| compound | space group | system | method | remark | result |
|---|---|---|---|---|---|
| InLaO3 | P63/mmc, #194 | pressurized to 4 GPa | EV93 | - | calculated band gap 2.81 eV |
| Al4GaInP2As4 | Cm, #8 | (100)-plane biaxial strain: +2% | PBEsol | doubtful | static permittivity 12.8 |